Simulation summary

According to r2SCAN, an O vacancy holding one H (charge 0; as H on metal; the missing O was bonded to 2 In and 1 Ga; nearest metals Ga at 2.1 Å, Ga at 2.3 Å, In at 2.5 Å, In at 2.7 Å and In at 3.4 Å) in InGaZnO4 in the amorphous phase (remark: not checked against measurements; a learned potential made the glass; it may ionize in a larger cell; this form is never the stable one in HSE06) has a standard deviation of the whole ESR pattern from In, Ga and H hyperfine splittings of 677.9 mT, a standard deviation of the whole ESR pattern from In, Ga and H hyperfine splittings (without the nucleus that adds most) of 34.9 mT and a participation ratio of the spin (as a share of a cell of about 170 atoms) of 0.034.